Simulation summary

InGaZnO4 (amorphous, quench rate = 270 K/ps), O atom (bonded to 1 Ga and 2 Zn; 3.01 Å from the defect) at an O vacancy holding one H (charge -1; as H on metal; the missing O was bonded to 2 In and 2 Ga; nearest metals Ga at 2.1 Å, In at 2.4 Å, Ga at 2.4 Å, In at 2.8 Å and In at 3.2 Å) | LAK on r2SCAN geometries (remark: such values missed their lab check; a learned potential made the glass; it may ionize in a larger cell; metals trap two of the electrons, and in HSE06 such forms are almost never as stable as charge +1; includes a lasting rearrangement of the glass) | nuclear quadrupole coupling constant C_Q of ¹⁷O 4.26 MHz
amorphous multicomponent oxide with In, Ga and Zn cations in a mole ratio of 4:1:1, O atom (bonded to 4 In; to 3 In without the defect; 3.56 Å from the defect) at an O vacancy (charge +2; the missing O was bonded to 3 In and 1 Zn; nearest metals Zn at 2.1 Å, In at 2.4 Å, In at 2.7 Å, In at 2.8 Å and Ga at 3.2 Å) | DFT-r2SCAN (remark: such values missed their lab check; a learned potential made the glass; includes a lasting rearrangement of the glass) | nuclear quadrupole coupling constant C_Q of ¹⁷O -1.40 MHz | quadrupolar asymmetry parameter ηQ 0.89
amorphous multicomponent oxide with In, Ga and Zn cations in a mole ratio of 2:1:2, O atom (bonded to 2 In, 1 Ga and 1 Zn; 3.00 Å from the defect) at interstitial H (charge +1; as a hydroxyl; nearest metals In at 2.6 Å, Zn at 2.7 Å, In at 2.7 Å, In at 2.7 Å and In at 2.8 Å) | LAK on r2SCAN geometries (remark: such values missed their lab check; a learned potential made the glass) | nuclear quadrupole coupling constant C_Q of ¹⁷O -1.54 MHz
amorphous multicomponent oxide with In, Ga and Zn cations in a mole ratio of 1:3:2, O atom (bonded to 1 In and 2 Ga; 3.15 Å from the defect) at an O vacancy holding two H (charge +2; as one H on metal and a hydroxyl; the missing O was bonded to 2 In and 1 Ga; nearest metals Ga at 1.9 Å, In at 2.1 Å, In at 2.2 Å, Ga at 3.2 Å and Ga at 3.2 Å) | HSE06 on r2SCAN geometries (remark: such values missed their lab check; a learned potential made the glass) | nuclear quadrupole coupling constant C_Q of ¹⁷O 5.77 MHz
amorphous In-Zn oxide (In:Zn = 1:3), O atom (bonded to 2 In and 2 Zn; 3.17 Å from the defect) at an O vacancy holding one H (charge -1; as H on metal; the missing O was bonded to 1 In and 3 Zn; nearest metals Zn at 1.5 Å, Zn at 2.0 Å, Zn at 2.1 Å, In at 2.1 Å and In at 3.5 Å) | HSE06 on r2SCAN geometries (remark: such values missed their lab check; a learned potential made the glass; it may ionize in a larger cell; metals trap two of the electrons, and in HSE06 such forms are almost never as stable as charge +1; the sign means little, as η is near 1) | nuclear quadrupole coupling constant C_Q of ¹⁷O 2.29 MHz
amorphous In-Ga-Zn oxide (In:Ga:Zn = 3:1:2), O atom (bonded to 1 In, 1 Ga and 1 Zn at 1.82 to 2.26 Å), defect-free, quenched sample 2 | LAK on r2SCAN geometries (remark: such values missed their lab check; a learned potential made the glass) | nuclear quadrupole coupling constant C_Q of ¹⁷O 3.70 MHz
amorphous In-Ga-Zn oxide (In:Ga:Zn = 2:1:1), O atom (bonded to 4 In; 3.42 Å from the defect) at an O vacancy (charge 0; the missing O was bonded to 3 In and 1 Ga; nearest metals In at 1.8 Å, Ga at 1.9 Å, In at 2.6 Å, In at 3.4 Å and In at 3.6 Å) | LAK on r2SCAN geometries (remark: such values missed their lab check; a learned potential made the glass) | nuclear quadrupole coupling constant C_Q of ¹⁷O 3.21 MHz
amorphous In-Ga-O with In:Ga = 1:1, O atom (bonded to 4 In; to 3 In without the defect; 2.75 Å from the defect) at interstitial H (charge +1; as a hydroxyl; nearest metals In at 2.7 Å, Ga at 2.7 Å, In at 2.7 Å, Ga at 2.8 Å and In at 2.9 Å) | LAK on r2SCAN geometries (remark: such values missed their lab check; a learned potential made the glass; includes a lasting rearrangement of the glass) | nuclear quadrupole coupling constant C_Q of ¹⁷O 0.82 MHz